Calculated properties

Within r²SCAN, decohesion at a (100) layer of aluminum atoms substituting for molybdenum in molybdenum [#229] (Γ_Al = 2.52 nm⁻² (1 per 4 primitive 2D cells), cell charge q = 0, cleaved between atomic planes spaced by 1.58 Å) (remark: r2SCAN probably overstates the clean faces' magnetism) is found to have a traction at a rigid opening displacement of 0.25 Å of 29.5 GPa, a traction at a rigid opening displacement of 0.45 Å of 38.8 GPa, a traction at a rigid opening displacement of 0.65 Å of 40.7 GPa, a traction at a rigid opening displacement of 0.9 Å of 37.6 GPa, a traction at a rigid opening displacement of 1.4 Å of 25.7 GPa and a traction at a rigid opening displacement of 2.2 Å of 11.4 GPa.

(310) cleavage of carbon [#227] (cleaved through an atomic plane, its atoms divided between the two surfaces) was studied in r²SCAN (remark: this cut was chosen for its relaxed work, and a flat one may break fewer bonds), where its traction at a rigid opening displacement of 0.15 Å equals 95.8 GPa, its traction at a rigid opening displacement of 0.3 Å equals 153.9 GPa, its traction at a rigid opening displacement of 0.45 Å equals 183.2 GPa, its traction at a rigid opening displacement of 0.56 Å equals 190.9 GPa, its traction at a rigid opening displacement of 0.6 Å equals 191.4 GPa and its traction at a rigid opening displacement of 0.8 Å equals 134.6 GPa.

Decohesion at a (100) layer of tantalum atoms substituting for titanium in titanium nitride [#225] (1 Ta per 4 primitive 2D cells (2.79 nm⁻²), neutral cell, cleavage plane between layers 2.12 Å apart, both faces expose Ti and N) was studied in r²SCAN, where its traction at a rigid opening displacement of 2.2 Å equals 2.52 GPa.

Cleavage on the (100) plane of NiSi [Pnma] (MnP-type structure, axes b < a < c, cut between atomic planes 0.73 Å apart, with Si outermost on both sides) was studied in r²SCAN, where its traction at a rigid opening displacement of 0.15 Å equals 17.7 GPa, its traction at a rigid opening displacement of 0.3 Å equals 28.4 GPa, its traction at a rigid opening displacement of 0.45 Å equals 33.8 GPa, its traction at a rigid opening displacement of 0.6 Å equals 35.2 GPa, its traction at a rigid opening displacement of 0.8 Å equals 33.0 GPa and its traction at a rigid opening displacement of 1.05 Å equals 27.4 GPa.

Cleavage on the (10-10) plane of Hf [P63/mmc] (cut between atomic planes 1.84 Å apart) was studied in r²SCAN (remark: r2SCAN probably overstates the clean faces' magnetism), where its traction at a rigid opening displacement of 0.15 Å equals 9.58 GPa, its traction at a rigid opening displacement of 0.3 Å equals 16.3 GPa, its traction at a rigid opening displacement of 0.45 Å equals 19.7 GPa, its traction at a rigid opening displacement of 0.6 Å equals 21.1 GPa, its traction at a rigid opening displacement of 0.72 Å equals 21.3 GPa and its traction at a rigid opening displacement of 0.8 Å equals 21.2 GPa.

Within r²SCAN, (001) cleavage of copper dialuminide [#140] (C16, cut across a 1.20 Å interlayer gap, leaving one Cu-terminated face and one Al-terminated face) is found to have a traction at a rigid opening displacement of 0.15 Å of 10.6 GPa, a traction at a rigid opening displacement of 0.3 Å of 16.3 GPa, a traction at a rigid opening displacement of 0.45 Å of 18.7 GPa, a traction at a rigid opening displacement of 0.52 Å of 19.0 GPa, a traction at a rigid opening displacement of 0.6 Å of 18.7 GPa and a traction at a rigid opening displacement of 0.8 Å of 16.9 GPa.

Within r²SCAN, cleavage along a (111) plane decorated with H interstitials in iridium [#225] (H coverage of the plane 15.63 atoms nm⁻² or 1 per primitive 1×1 cell, no net cell charge, cleavage through a 2.22 Å interlayer gap) is found to have a traction at a rigid opening displacement of 0.25 Å of 18.1 GPa, a traction at a rigid opening displacement of 0.32 Å of 18.5 GPa, a traction at a rigid opening displacement of 0.45 Å of 17.2 GPa, a traction at a rigid opening displacement of 0.65 Å of 13.2 GPa, a traction at a rigid opening displacement of 0.9 Å of 8.42 GPa and a traction at a rigid opening displacement of 1.4 Å of 3.70 GPa.

(001) cleavage of titanium digermanide [#70] (C54, lattice parameters b < a < c, interplanar spacing at the cut 2.19 Å, Ti and Ge in the top layer of each surface) was studied in r²SCAN, where its traction at a rigid opening displacement of 0.15 Å equals 15.7 GPa, its traction at a rigid opening displacement of 0.3 Å equals 24.4 GPa, its traction at a rigid opening displacement of 0.45 Å equals 27.9 GPa, its traction at a rigid opening displacement of 0.6 Å equals 29.2 GPa, its traction at a rigid opening displacement of 0.8 Å equals 24.3 GPa and its traction at a rigid opening displacement of 1.05 Å equals 16.6 GPa.

Within r²SCAN, decohesion at a (100) layer of calcium atoms substituting for copper in copper [#225] (Γ_Ca = 3.92 nm⁻² (1 per 4 primitive 2D cells), cell charge q = 0, cleaved between atomic planes spaced by 1.79 Å) is found to have a traction at a rigid opening displacement of 2.2 Å of 4.29 GPa.

Cleavage through a sheet of P on N sites in the (10-10) plane of TaN [P-6m2] (WC-type structure, 2.95 P per nm² or 1 per 4 primitive cells of the plane, neutral cell, cut between atomic planes 1.70 Å apart, with N outermost on one side and Ta on the other) was studied in r²SCAN (remark: r2SCAN probably overstates the clean faces' magnetism; the guest affects this cut only indirectly), where its traction at a rigid opening displacement of 0.25 Å equals 48.3 GPa, its traction at a rigid opening displacement of 0.45 Å equals 59.2 GPa, its traction at a rigid opening displacement of 0.51 Å equals 59.6 GPa, its traction at a rigid opening displacement of 0.65 Å equals 57.2 GPa, its traction at a rigid opening displacement of 0.9 Å equals 44.3 GPa and its traction at a rigid opening displacement of 1.4 Å equals 15.9 GPa.

Within r²SCAN, cleavage on the (100) plane of CaO [Fm-3m] (cut between atomic planes 2.40 Å apart, with Ca and O outermost on both sides) is found to have a traction at a rigid opening displacement of 1.4 Å of 4.96 GPa, a traction at a rigid opening displacement of 1.9 Å of 2.46 GPa, a traction at a rigid opening displacement of 2.6 Å of 0.86 GPa and a traction at a rigid opening displacement of 3.6 Å of 0.21 GPa.

Cleavage on the (001) plane of IrSi [Pnma] (MnP-type structure, axes b < a < c, cut between atomic planes 0.79 Å apart, with Si outermost on both sides) was studied in r²SCAN (remark: r2SCAN probably overstates the clean faces' magnetism), where its traction at a rigid opening displacement of 0.15 Å equals 21.1 GPa, its traction at a rigid opening displacement of 0.3 Å equals 31.8 GPa, its traction at a rigid opening displacement of 0.45 Å equals 35.9 GPa, its traction at a rigid opening displacement of 0.52 Å equals 36.2 GPa, its traction at a rigid opening displacement of 0.6 Å equals 35.8 GPa and its traction at a rigid opening displacement of 0.8 Å equals 32.5 GPa.